Crystal; Symmetry; System; Method; Remark; Result
α-GeSe; Pnma; two-dimensional (2D) nanosheet, 1-layer; LDA; doubtful: it includes the strain energy of another functional's geometry; energy of formation -0.12 eV per atom
(100)-oriented ordered Si2.5Ge1.5C surface; I-4m2; 7.1 Å thick film; rev-vdW-DF2; doubtful: it includes the strain energy of another functional's geometry; surface energy 1.09 J/m²
BiF5; I4/m; -; HSE06@PBE; -; calculated gap between filled and empty levels 4.008 eV
WN; P63mc; Ga substituting for W, 1 in 18; SevenNet-0 (machine-learned potential); -; substitution energy 0.14 eV
SiGe; C2/c; (001) surface, 11.1 Å film, hydrogen-capped; r²SCAN; -; electron affinity 3.61 eV
hafnium zirconium titanium silicide HfZr2TiSi4; Pm; neutral Si self-interstitial (Si_i), relative to the pure elements, supercell of 32 atoms; r²SCAN; -; defect formation energy 4.08 eV
(110)-oriented rocksalt CsCl surface; Fm-3m; 14.6 Å thick film; PET-MAD-S 1.6 (machine-learned potential); -; surface energy 0.23 J/m²
intermetallic Ni2Cu3; C2/m; -; PBEsol; -; shortest distance between two atoms 2.440 Å
TiSnS2Se2; Pm; two-dimensional (2D) nanosheet, thickness of 2 layers; r2SCAN+D3(BJ)-ATM; -; calculated band gap 0.00 eV
strontium gallium nitride Sr3GaN3; P63/m; (0001) surface, 8.1 Å thick film; PBEsol; -; "mean distance to the nearest neighbour 2.189 Å; distance between the film's outermost nuclei 5.556 Å; shortest distance between two atoms 1.915 Å"
Sn; -; slab model of the (110) surface, thickness ~12 Å, Ge replacing the outermost Sn atoms; PBEsol; -; work function 4.69 eV
wurtzite AlN; P63mc; neutral H at an interstitial site (H_i), 48-atom host supercell; WC; -; "net spin moment of the cell 1 μB; largest spin moment on one atom 0.184 μB"